## tetragonal AsCuGa₂S₂ (I4̄m2, No. 119)
DFT (r2SCAN) results
stiffness coefficient c11: 148 GPa
stiffness coefficient c12: 31.1 GPa
stiffness coefficient c13: 61.2 GPa
stiffness coefficient c33: 113 GPa
stiffness coefficient c44: 52.7 GPa
stiffness coefficient c66: 26.2 GPa

## TiFeCuAl (F-43m)
DFT (r2SCAN) results
volume-normalised absorption cross-section of a small spherical particle in water over 400–700 nm: 13 μm²/μm³
volume-normalised absorption cross-section of a small spherical particle in water over 700–1350 nm: 6.2 μm²/μm³

## tetragonal Mo₂Ta₃Ti (P4/mmm, No. 123)
DFT (r2SCAN) results
interband imaginary permittivity ε″ at 0.5 eV: 83
interband imaginary permittivity ε″ at 0.75 eV: 66
interband imaginary permittivity ε″ at 1 eV: 39
interband imaginary permittivity ε″ at 1.25 eV: 34
interband imaginary permittivity ε″ at 1.5 eV: 24
interband imaginary permittivity ε″ at 2 eV: 21

## rhombohedral BaCa₂O₈P₂ (R3̄, No. 148)
r2SCAN shifted to the HSE06 gap results
photon energy hν at the 1 per micron onset of direct absorption: 7.83 eV
computed E_onset − Eg: 0.28 eV
photon energy hν at the 10 per micron onset of direct absorption: 8.08 eV
absorption coefficient at 589 nm from direct transitions: 0.00 per μm
photovoltaic efficiency limit of a 0.5 μm film from direct optical transitions: 0.0 %

## monoclinic Ag₂Mg₃Y₂ (C2/m, No. 12)
DFT (r2SCAN) results
volume-normalised absorption cross-section of a small spherical particle in water over 400–700 nm: 25 μm²/μm³
volume-normalised absorption cross-section of a small spherical particle in water over 700–1350 nm: 5.0 μm²/μm³

## tetragonal GaZnZr₆ (P4/mmm, No. 123)
DFT (r2SCAN) results
ωp: 3.77 eV
rms electron group velocity at EF: 3.49 ×10⁵ m/s
ρλ: 12.9 ×10⁻¹⁶ Ω m²
minimum plasma frequency: 3.75 eV
max. plasma freq.: 3.82 eV
ρλ along the most favorable axis: 12.8 ×10⁻¹⁶ Ω m²

## C16H14Cl2Cu2N2O2 (P21/c)
r2SCAN+rVV10 results
Pugh's ductility index (B/G): 2.29
longitudinal wave velocity: 3.84 km/s
sound velocity vT (shear mode): 2.02 km/s
average sound velocity: 2.25 km/s
ΘD: 307 K
κph,min: 0.92 W m⁻¹ K⁻¹

## monoclinic La₄O₇Pd (C2/m, No. 12)
DFT (r2SCAN) results
per-atom electron population of the occupied La(5d) states: 1.2
centroid of the occupied La 5d PDOS (E_VBM = 0): -2.55 eV
per-atom electron population of the occupied La(4f) states: 0.2
centroid of the occupied La 4f PDOS (E_VBM = 0): -1.66 eV
per-atom electron population of the occupied Pd(4d) states: 8.5
centroid of the occupied Pd 4d PDOS (E_VBM = 0): -2.41 eV

## tetragonal Al₄BaZn₃ (P4/mmm, No. 123)
DFT (r2SCAN) results
colour parameter L*: 81
color coordinate a*: 2
yellowness (b*): -5
CIE 1976 a,b chroma: 5

## monoclinic Au₄Cu₅Zn (C2/m, No. 12)
DFT (r2SCAN) results
stiffness coefficient c44: 51.6 GPa
stiffness coefficient c55: 25.8 GPa
stiffness coefficient c66: 44.4 GPa
stiffness coefficient c15: 12.0 GPa
stiffness coefficient c25: 5.4 GPa
stiffness coefficient c35: -18.6 GPa

## RhZn13 (C2/m)
DFT (r2SCAN) results
interband imaginary permittivity ε″ at 3 eV: 20
interband imaginary permittivity ε″ at 5 eV: 4.7

## orthorhombic BBeW₂ (Amm2, No. 38)
DFT (r2SCAN) results
volume-normalised absorption cross-section of a small spherical particle in water over 400–700 nm: 14 μm²/μm³
volume-normalised absorption cross-section of a small spherical particle in water over 700–1350 nm: 5.2 μm²/μm³

## MnSnF4 (C2)
r2SCAN+U+rVV10 results
remark: elastically unstable
stiffness coefficient c44: 20.5 GPa
stiffness coefficient c55: 21.0 GPa
stiffness coefficient c66: -2.0 GPa
stiffness coefficient c15: -4.3 GPa
stiffness coefficient c25: -7.0 GPa
stiffness coefficient c35: -0.7 GPa

## Ca2Ir3Sn5 (Cmc21)
DFT (r2SCAN) results
average Bader volume of Ca: 13.3 Å^3
average Bader volume of Ir: 26.2 Å^3
average Bader volume of Sn: 21.5 Å^3

## rhombohedral PtSrZn₂ (R3m, No. 160)
DFT (r2SCAN) results
volume-normalised absorption cross-section of a small spherical particle in water over 400–700 nm: 32 μm²/μm³
volume-normalised absorption cross-section of a small spherical particle in water over 700–1350 nm: 5.9 μm²/μm³

## Ca2FeSi2 (C2/m)
DFT (r2SCAN) results
E_form: -0.40 eV per atom

## GaCrO3 (C2/c)
r2SCAN+U results
energy offset ΔE to the next same-spin valence band: 0.02 eV

## Cr2MnIrN (Pmm2)
DFT (r2SCAN) results
ωp: 2.96 eV
rms electron group velocity at EF: 2.28 ×10⁵ m/s
ρλ: 15.1 ×10⁻¹⁶ Ω m²
minimum plasma frequency: 1.92 eV
max. plasma freq.: 3.79 eV
ρλ along the most favorable axis: 9.89 ×10⁻¹⁶ Ω m²

## ScPt2Au (I-4m2)
DFT (r2SCAN) results
bare Drude plasma energy: 3.93 eV
unscreened plasma energy (minimum over polarisation directions): 3.17 eV
lowest plasmon energy: 10.74 eV
solar absorptance αs (opaque): 47 %
T_vis of a 10 nm film: 17 %
energy width ΔE of the hyperbolic window: 0.00 eV

## monoclinic BaNi₃Sb₂ (C2/m, No. 12)
DFT (r2SCAN) results
bare Drude plasma energy: 2.89 eV
unscreened plasma energy (minimum over polarisation directions): 1.33 eV
lowest plasmon energy: 12.68 eV
solar absorptance αs (opaque): 50 %
T_vis of a 10 nm film: 42 %
energy width ΔE of the hyperbolic window: 0.00 eV

## CuV3(PO4)4 (Pm)
r2SCAN+U results
stiffness coefficient c44: 52.5 GPa
stiffness coefficient c55: 43.4 GPa
stiffness coefficient c66: 30.8 GPa
stiffness coefficient c15: 0.5 GPa
stiffness coefficient c25: 2.7 GPa
stiffness coefficient c35: 8.0 GPa

## tetragonal Ag₃GaGe₄Sr₂ (P4̄m2, No. 115)
DFT (r2SCAN) results
per-atom electron population of the occupied Ag(4d) states: 9.8
Ag 4d-band center vs. EF (occupied states): -5.32 eV
per-atom electron population of the occupied Ga(4s) states: 1.2
Ga 4s-band center vs. EF (occupied states): -6.79 eV
per-atom electron population of the occupied Ga(4p) states: 2.2
Ga 4p-band center vs. EF (occupied states): -4.10 eV

## triclinic Ag₂BF₆Li (P1, No. 1)
DFT (r2SCAN) results
electron effective mass along a direction 6° from [11̄0]: 0.63 m₀
electron effective mass along a direction 25° from [111̄]: 0.87 m₀
electron m* at 12° relative to the c axis: 1.0 m₀

## orthorhombic CGeMn₂Zr (Cmcm, No. 63)
DFT (r2SCAN) results
Mn quadrupolar coupling constant CQ (absolute value): 44.1 MHz
highest zero-field quadrupole resonance frequency of the Mn nuclei: 12.1 MHz
main component Vzz of the EFG tensor at Ge: -7.92 ×10²¹ V/m²
ηQ(Ge): 0.84
Ge quadrupolar coupling constant CQ (absolute value): 37.5 MHz
highest zero-field quadrupole resonance frequency of the Ge nuclei: 5.88 MHz

## Ge3Te2Se (C2/m)
r2SCAN+rVV10 results
rate of change of the band gap with pressure: -75.0 meV/GPa
computed ∂Eg/∂(ln V): 4.36 eV
computed volume deformation potential of the minimum direct band gap: 4.34 eV
inverse volume compressibility: 58.1 GPa

## orthorhombic AlCs₁₀O₅ (Pnnm, No. 58)
r2SCAN+rVV10 results
average QTAIM charge of Cs: 0.55 e
average QTAIM charge of Al: 2.52 e
average QTAIM charge of O: -1.56 e

## tetragonal CaLa₁₄Mg (P4/mmm, No. 123)
DFT (r2SCAN) results
volume dependence of the magnetic moment, ∂ln m/∂ln V: 2.07
inverse volume compressibility: 21.0 GPa

## rhombohedral B₂NiO₆Pt (R3̄, No. 148)
r2SCAN+U results
E_form: -1.82 eV per atom

## tetragonal BaSr₃ (P4/mmm, No. 123)
DFT (r2SCAN) results
stiffness coefficient c11: 23.9 GPa
stiffness coefficient c12: -0.4 GPa
stiffness coefficient c13: 9.1 GPa
stiffness coefficient c33: 13.5 GPa
stiffness coefficient c44: 12.1 GPa
stiffness coefficient c66: 3.5 GPa

## Hf3Fe2Si3 (Cmcm)
DFT (r2SCAN) results
largest on-site spin moment (sphere-integrated): 1.86 Bohr magnetons
ΔE (lowest non-altermagnetic order minus lowest altermagnetic order): -33 meV per magnetic atom

## triclinic Br₃V (P1̄, No. 2)
r2SCAN+U+rVV10 results
in-plane mh*: 2.1 m₀
hole DOS effective mass: 2.4 m₀
VB effective density of states at 300 K: 9.2e+19 cm⁻³
energy offset ΔE to the next same-spin valence band: 0.19 eV
energy separation between the spin-up and spin-down valence-band maxima: 0.67 eV

## rhombohedral B₁₅CaK₇Lu₂O₃₀ (R32, No. 155)
DFT (r2SCAN) results
stiffness coefficient c11: 72.3 GPa
stiffness coefficient c12: 26.4 GPa
stiffness coefficient c13: 36.0 GPa
stiffness coefficient c33: 80.0 GPa
stiffness coefficient c44: 37.4 GPa
stiffness coefficient c14: 20.7 GPa